At the RPBE//rev-vdW-DF2 level, the reaction Al(CH2CHCH2)I* → AlI* + CH2CHCH2* on Al/Rh-terminated RhAl(110) (remark: this method puts whole depositions too far uphill) shows a reaction energy (each species adsorbed separately) of -0.50 eV.
At the r²SCAN+rVV10 level, a freestanding Hf₀.₅Zr₀.₅O₂ membrane with (011) faces and 8 cation layers, derived from the polar oIII polymorph (Pca2_1) ([001] polar axis, alternating Hf/Zr cation planes, F⁻ adsorption on the positive face and F-for-O substitution on the negative face, 1 of each per 75 Å² (1×2) cell) (remark: the same calculation in HSE06 missed its lab check; the k-mesh can miss a band edge) shows an ionisation energy (from the bulk band edge, polarization's positive face) of 7.28 eV and an ionisation energy (from the bulk band edge, polarization's negative face) of 7.50 eV.
At the r2SCAN meta-GGA level, an O atom (neighbours Ga at 1.81 Å (which has 4 O), Zn at 1.91 Å (3 O), Zn at 1.95 Å (4 O); 5.72 Å from the defect) at an O vacancy holding one H (charge 0; as H on metal; the missing O was bonded to 4 Zn; nearest metals Zn at 1.8 Å, Zn at 1.8 Å, Zn at 2.2 Å, Zn at 2.7 Å and Zn at 3.3 Å) in gallium zinc oxide (amorphous, 1 Ga per 5 Zn) (remark: not checked against measurements; a learned potential made the glass; it may ionize in a larger cell; this form is never the stable one in HSE06) shows an isotropic ¹⁷O hyperfine coupling of -16.7 MHz, a principal ¹⁷O hyperfine value (smallest in size) of -9.0 MHz, a principal ¹⁷O hyperfine value (middle in size) of -9.1 MHz and a principal ¹⁷O hyperfine value (largest in size) of -32.0 MHz.
At the r²SCAN on HSE06 geometries level, Nᵢ in cubic diamond (C) (charge 0, spin 1/2, about C2v symmetry, nucleus: C with 4 C at 1.42 to 1.58 Å, 1.42 Å from the atom with the most spin, mean of 2 alike) (remark: in a test radical the isotropic part was over 25% off the all-electron value) shows an isotropic ¹³C hyperfine coupling a of -26.9 MHz and an axial ¹³C hyperfine coupling b (A∥ = a + 2b) of -1.34 MHz.
According to HSE06 hybrid DFT, the V_Mg–Li_Mg center in B1 MgO (most favourable atomic arrangement for each defect charge) (remark: the supercell may bias an open shell's anisotropy; not checked against measurements) has a change in formation energy at a hydrostatic volume change of -1.5% (charge 0) of 65 meV, a change in formation energy at a hydrostatic volume change of +1.5% (charge 0) of -78 meV, a change in formation energy at -2% biaxial strain in the (001) plane in the most favourable orientation (charge 0) of -74 meV, a change in formation energy at +2% biaxial strain in the (001) plane in the most favourable orientation (charge 0) of -249 meV, a change in formation energy at -1% strain under uniaxial stress along [110] in the most favourable orientation (charge 0) of -54 meV and a change in formation energy at +1% strain under uniaxial stress along [110] in the most favourable orientation (charge 0) of -57 meV.
According to r²SCAN ΔSCF on r²SCAN+rVV10 geometries, a surface Ru atom (bonded to H and 12 Ru; 2.1 Å below the adsorbate-free surface's top heavy atom; one of 3 alike) beside adsorbed atomic S on H/Ru(0001) (1 ML, fcc hollow) (surface concentration Γ = 0.99 nm⁻²) has a core-level Ru 3d5/2 binding energy (from the Fermi level, calibrated to one measured line) of 280.06 eV, a core-level Ru 3d5/2 binding-energy shift (relative to the substrate's own line) of 0.06 eV, an initial-state part of the Ru 3d5/2 shift (relative to the substrate's own line) of 0.08 eV and a final-state (screening) part of the Ru 3d5/2 shift (relative to the substrate's own line) of -0.02 eV.
At the PBEsol (partly with r²SCAN force constants) + T-matrix and Boltzmann transport level, Sn on Zn's site in ZnInGaO4 (R3m) (ordered model, charge +2, no free-carrier scattering, 1e20 defects/cm³, averaged over directions) (remark: the same calculation in r2SCAN missed its lab check on dopants that give free carriers; the defect's scattering is probably a little low; the real, disordered material conducts heat much less well; probably a little high, from the phonon mesh) shows a reduction of the lattice thermal conductivity at 300 K of 12 % and an added thermal resistivity at 300 K of 6.1 m K/kW.
According to DFT (PBEsol), the Mo_4 cluster on α-cristobalite SiO₂(101) (2.4 OSiMe3/nm², 2.4 OH/nm²) (most stable structure located, not reacted with the substrate) (remark: the same calculation in r2SCAN+rVV10 missed its lab check; an atom lies within the surface; may include a change of the surface itself; rests on an intact structure that is metastable against reacting with the surface) has a binding energy per atom against isolated adatoms (positive if bound) of 3.26 eV.